{"compound": "Pd₃Bi", "space_group": "Pmma", "system": "(100) surface", "method": "r²SCAN", "remark": "on the first side of (100), with the saddle 0.46 eV below the gas", "barrier to splitting gaseous H2S in r2SCAN [eV]": 0.00}
{"compound": "K₂SnSe₃", "space_group": "P1̄", "method": "r2SCAN+rVV10", "shear modulus [GPa]": 8, "Young's modulus [GPa]": 21}
{"compound": "NaTa3O8", "space_group": "Ibam", "method": "the study of doping limits (r2SCAN, against HSE06's band edges)", "n-type doping limit below the conduction-band bottom [eV]": 0.12, "p-type doping limit above the valence-band top [eV]": 1.64}
{"compound": "ZnAl₂Te₄ (zinc aluminum telluride)", "space_group": "I4̄", "method": "r2SCAN+rVV10", "volume [Å³/atom]": 31}
{"compound": "Cr3Si-type Mo₃Os", "system": "(111) surface", "method": "r2SCAN+rVV10", "work function [eV]": 4.3}
{"compound": "CaPtCu", "space_group": "Imma", "system": "(011) surface", "method": "PBEsol", "surface energy [J/m2]": 1.4}
{"compound": "Gd₇Ti₈O₂₆", "space_group": "P1", "method": "r2SCAN+U", "density [g/cm³]": 5.90, "energy above competing phases [meV/atom]": 74}
{"compound": "NdAgAs₂", "space_group": "P4/nmm", "method": "r²SCAN", "density [g/cm³]": 7.68, "energy above competing phases [meV/atom]": 12, "states at Fermi level [per eV per atom]": 0.21}
{"compound": "SnGeO₄", "space_group": "I4₁md", "method": "G₀W₀@r2SCAN", "calculated excess of the least direct gap over the band gap by G0W0, before the exciton [eV]": 0.00}
{"compound": "CsScP₂S₇", "space_group": "C2", "system": "temperature: 300, carriers: electrons, doping: 19", "method": "r²SCAN", "mobility of electrons at 300 K by AMSET along the second-best axis [cm²/(V s)]": 6, "share of polar phonons in the pure crystal's scattering of electrons at 300 K [%]": 97, "rate at which polar phonons scatter electrons in the pure crystal at 300 K [per ps]": 402.9, "mobility with 10¹⁹ electrons per cm³ at 300 K by AMSET [cm²/(V s)]": 10, "conductivity with 10¹⁹ electrons per cm³ at 300 K by AMSET [S/cm]": 16, "peak power factor with electrons at 300 K by AMSET along the best axis [μW/(cm K²)]": 11.9}
{"compound": "Ni2Si", "space_group": "Pnma", "observed": "band gap = 0 eV (metallic, no gap)", "method": "HSE06", "calculated band gap [eV]": 0.0}
{"compound": "Cu₂Mg₁₁O₁₃", "space_group": "C2/m", "method": "r²SCAN", "net moment [μB/atom]": 0.0}
{"compound": "PtZnBi", "space_group": "F-43m", "method": "r²SCAN", "density [g/cm³]": 12.15, "energy above competing phases [meV/atom]": 133, "cohesive energy [eV/atom]": 3.43, "states at Fermi level [per eV per atom]": 0.32}
{"compound": "CdZnS₂", "space_group": "P4̄m2", "method": "r²SCAN", "electronic permittivity by r2SCAN": 5.50}
{"compound": "Ag₂GeS₃", "space_group": "Cmc2₁", "system": "gap: HSE06, wavelength: 589, thickness: 500", "method": "r2SCAN with independent particles and HSE06's gap, where absorption reaches 1 per μm", "remark": "by direct transitions alone, 0.19 eV above the indirect gap", "photon energy at which absorption reaches 1 per μm [eV]": 1.82}
{"compound": "inverse trirutile Cr2WO6", "space_group": "P42/mnm", "method": "r2SCAN+rVV10", "energy of formation [eV/atom]": -2.4}
{"compound": "NaCd₁₁(CN₂)₁₂", "space_group": "C2/m", "system": "(101) surface", "method": "r²SCAN", "surface energy [J/m2]": 0.4}
{"compound": "Zr₄BN₂", "space_group": "Cmcm", "system": "(023) surface", "method": "the study of a molecule's splitting in DFT (r2SCAN, on a path from the gas that only a learned potential relaxed)", "remark": "on (023)", "barrier to splitting gaseous H2 in r2SCAN [eV]": 0}
{"compound": "Ag₂SnTe₂S", "space_group": "Cc", "method": "the study of doping limits (r2SCAN, against HSE06's band edges)", "p-type doping limit above the valence-band top [eV]": -0.30}
{"compound": "V3MnIr4", "space_group": "Cmmm", "system": "(110) surface", "method": "r²SCAN", "surface energy [J/m2]": 2.8}
{"compound": "CoAsP", "space_group": "P2₁/c", "method": "r²SCAN", "density [g/cm³]": 6.46, "energy above competing phases [meV/atom]": -1, "cohesive energy [eV/atom]": 4.07}
{"compound": "Ba₇Ru₄O₁₅Br₂", "space_group": "R3̄m", "method": "r²SCAN", "calculated band gap [eV]": 0.0}
{"compound": "SrPdBi₂", "space_group": "P4/nmm", "system": "(101) surface, slab: large", "method": "r²SCAN", "adsorption energy of H by r2SCAN [eV]": 0.09, "adsorption energy of CO by r2SCAN [eV]": -0.83, "adsorption energy of H less that of CO by r2SCAN [eV]": 0.92}
{"compound": "Rb₂(N₃)Br", "space_group": "P4/mbm", "method": "r2SCAN+rVV10", "energy of formation [eV/atom]": -0.8}
{"compound": "SnIrO4", "space_group": "P21/c", "method": "r²SCAN", "shear modulus [GPa]": 99, "Young's modulus [GPa]": 262}
{"compound": "Mg2HgTe3", "space_group": "Cc", "system": "(010) surface, atoms: as cut", "method": "HSE06, as a correction to r2SCAN+rVV10", "ionisation energy by HSE06 [eV]": 5.45, "electron affinity by HSE06 [eV]": 3.38}
{"compound": "HfPtZn₂", "space_group": "Cmcm", "method": "r²SCAN", "volume [Å³/atom]": 16}
{"compound": "MnSc7W12O48", "space_group": "P1", "method": "r²SCAN", "calculated band gap [eV]": 1.2}
{"compound": "ZrBi", "space_group": "Cmcm", "method": "LDA", "shear modulus [GPa]": 58, "Young's modulus [GPa]": 146}
{"compound": "Sc₂Pd₂₁P₆", "space_group": "Fm3̄m", "method": "r²SCAN", "energy of formation [eV/atom]": -0.6}
{"compound": "CaZrV₂O₈", "space_group": "I4̄", "method": "r²SCAN", "volume [Å³/atom]": 11}
{"compound": "BaSrCaIn6O12", "space_group": "P-6", "system": "(11-21) surface", "method": "r²SCAN", "surface energy [J/m2]": 1.2}